According to r2SCAN+rVV10, Zr2InN(0001) [P6_3/mmc]/CuMnAs(100) [P4/nmm] has a work of separation per unit area of 3.41 J m⁻², a closest atomic contact across the interface of 2.64 Å and a work function of Zr2InN minus that of CuMnAs of 0.283 eV.
At the r2SCAN+rVV10 level, CoSi2(111) [Fm-3m]/MgAg(110) [Pm-3m] shows a work of separation per unit area of 2.30 J m⁻², a closest atomic contact across the interface of 2.48 Å and a work function of CoSi2 minus that of MgAg of 1.03 eV.
At the r2SCAN+rVV10 level, YB2(10-11) [P6/mmm]/Na3As(0001) [P6_3/mmc] (remark: this method failed a lab check: work of separation) shows a work of separation per unit area of 0.849 J m⁻².
At the r2SCAN+rVV10 level, P63mc InN(10-10) on I-42m Cu2HgGeS4(001) shows a work of separation per unit area of 1.15 J m⁻², a closest atomic contact across the interface of 1.89 Å and a potential step due to the interface dipole of -0.0131 eV.
At the r2SCAN+rVV10 level, GaN(110) [F-43m]/Xe(110) [Fm-3m] shows a work of separation per unit area of 0.222 J m⁻², a closest atomic contact across the interface of 3.20 Å and a potential step due to the interface dipole of 0.784 eV.
According to r2SCAN+rVV10, MnPt(001) [P4/mmm]/PbZrO3(001) [Pbam] (remark: this method failed a lab check: work of separation) has a work of separation per unit area of 1.62 J m⁻².
At the r2SCAN+rVV10 level, PdCoO2(0001) [R-3m]/Au(111) [Fm-3m] shows a work of separation per unit area of 3.65 J m⁻², a closest atomic contact across the interface of 2.80 Å and a work function of PdCoO2 minus that of Au of -0.968 eV.
According to r2SCAN+rVV10, SrTa2O6(001) [Pnma]/ZnGeAs2(110) [I-42d] has a work of separation per unit area of 0.646 J m⁻², a closest atomic contact across the interface of 1.91 Å and a potential step due to the interface dipole of -1.12 eV.
At the r2SCAN+rVV10 level, Pm-3m RbCaF3(110) on I-42d CuGaS2(110) shows a work of separation per unit area of 0.716 J m⁻², a closest atomic contact across the interface of 1.87 Å and a potential step due to the interface dipole of -0.539 eV.
According to r2SCAN+rVV10, F-43m CuI(110) on P21/c Ca3WO6(001) has a work of separation per unit area of 0.735 J m⁻², a closest atomic contact across the interface of 1.84 Å and a potential step due to the interface dipole of 1.57 eV.
At the r2SCAN+rVV10 level, I4/mcm Mo5Si3(101) on P63/mmc Mg(0001) shows a work of separation per unit area of 2.44 J m⁻², a closest atomic contact across the interface of 2.62 Å and a work function of Mo5Si3 minus that of Mg of 0.740 eV.
At the r2SCAN+rVV10 level, LaMg2(100) [Fd-3m]/TaMoN(001) [P4/nmm] shows a work of separation per unit area of 1.93 J m⁻², a closest atomic contact across the interface of 2.09 Å and a work function of LaMg2 minus that of TaMoN of 0.789 eV.
According to r2SCAN+rVV10, the Pb(111)/CaZrO3(001) interface (remark: this method failed a lab check: a work of adhesion's change between two substrates) has an interface separation energy of 0.550 J m⁻², an adhesion energy Wad (capped at twice the metal's surface energy) of 0.547 J m⁻² and a θc of 79.9 °.
At the r2SCAN+rVV10 level, TaSi2(0001) [P6_422]/Cu3Sn(100) [Pmmn] shows a work of separation per unit area of 2.98 J m⁻², a closest atomic contact across the interface of 2.41 Å and a work function of TaSi2 minus that of Cu3Sn of -0.508 eV.
At the r2SCAN+rVV10 level, Fm-3m PbF2(111) on P42/nmc HfO2(101) shows a work of separation per unit area of 1.14 J m⁻², a closest atomic contact across the interface of 2.09 Å and a potential step due to the interface dipole of -0.861 eV.
According to r2SCAN+rVV10, Nb3B2(100) [P4/mbm]/La2SiO5(100) [P2_1/c], lattice match 2 (remark: this method failed a lab check: work of separation) has a work of separation per unit area of 1.56 J m⁻².
According to r2SCAN+rVV10, LaZn(110) [Pm-3m]/La2Hf2O7(110) [Fd-3m] (remark: this method failed a lab check: work of separation) has a work of separation per unit area of 1.12 J m⁻².
According to r2SCAN+rVV10, PtSn(10-11) [P6_3/mmc]/BaAl2Te4(100) [P4/nbm] (remark: this method failed a lab check: work of separation) has a work of separation per unit area of 0.926 J m⁻².
According to r2SCAN+rVV10, the Ru(0001)/TiO2-terminated BaTiO3(001) interface (remark: this method failed a lab check: a work of adhesion's change between two substrates) has an interface separation energy of 2.21 J m⁻², an adhesion energy Wad (capped at twice the metal's surface energy) of 2.21 J m⁻² and a θc of 108 °.
At the r2SCAN+rVV10 level, WC(10-10) [P-6m2]/LaYO3(001) [Pnma], lattice match 3 (remark: this method failed a lab check: work of separation) shows a work of separation per unit area of 1.85 J m⁻².
At the r2SCAN+rVV10 level, TaSi2(10-10) [P6_422]/TaNi2(001) [I4/mmm] shows a work of separation per unit area of 4.62 J m⁻², a closest atomic contact across the interface of 2.07 Å and a work function of TaSi2 minus that of TaNi2 of -0.575 eV.
At the r2SCAN+rVV10 level, Ir3Si(110) [I4/mcm]/AlAs(110) [F-43m] (remark: this method failed a lab check: work of separation) shows a work of separation per unit area of 3.68 J m⁻².
At the r2SCAN+rVV10 level, KH(100) [Fm-3m]/MgSe(100) [Fm-3m], lattice match 2 shows a work of separation per unit area of 0.349 J m⁻², a closest atomic contact across the interface of 1.89 Å and a potential step due to the interface dipole of -1.30 eV.
At the r2SCAN+rVV10 level, RbErO2(10-11) [R-3m]/BaTiO3(110) [P4mm] shows a work of separation per unit area of 1.13 J m⁻², a closest atomic contact across the interface of 1.87 Å and a potential step due to the interface dipole of -3.54 eV.
At the r2SCAN+rVV10 level, PdCoO2(0001) [R-3m]/Cu(111) [Fm-3m] shows a work of separation per unit area of 4.24 J m⁻², a closest atomic contact across the interface of 2.37 Å and a work function of PdCoO2 minus that of Cu of -0.494 eV.
At the r2SCAN+rVV10 level, Fe3Al2Si4(010) [Cmcm]/Pb(110) [Fm-3m] shows a work of separation per unit area of 1.98 J m⁻², a closest atomic contact across the interface of 2.84 Å and a work function of Fe3Al2Si4 minus that of Pb of 0.357 eV.
At the r2SCAN+rVV10 level, TiN(100) [Fm-3m]/Na3P(0001) [P6_3/mmc] (remark: this method failed a lab check: work of separation) shows a work of separation per unit area of 0.494 J m⁻².
According to r2SCAN+rVV10, Co2MnAl(110) [Fm-3m]/Au(110) [Fm-3m] has a work of separation per unit area of 3.25 J m⁻², a closest atomic contact across the interface of 2.54 Å and a work function of Co2MnAl minus that of Au of -0.330 eV.
According to r2SCAN+rVV10, Sr3Ti2O7(001) [I4/mmm]/Cu2HgGeS4(001) [I-42m] has a work of separation per unit area of 0.818 J m⁻², a closest atomic contact across the interface of 1.93 Å and a potential step due to the interface dipole of -1.91 eV.
According to r2SCAN+rVV10, CaSnO3(0001) [R-3]/CaS(100) [Fm-3m] has a work of separation per unit area of 0.587 J m⁻², a closest atomic contact across the interface of 2.47 Å and a potential step due to the interface dipole of -1.68 eV.
At the r2SCAN+rVV10 level, Na(110) [Im-3m]/TiAl(110) [P4/mmm], lattice match 4 shows a work of separation per unit area of 0.998 J m⁻², a closest atomic contact across the interface of 2.96 Å and a work function of Na minus that of TiAl of -1.19 eV.
At the r2SCAN+rVV10 level, P3121 IrGe4(10-11) on Fm-3m SrSe(100) (remark: this method failed a lab check: work of separation) shows a work of separation per unit area of 0.780 J m⁻².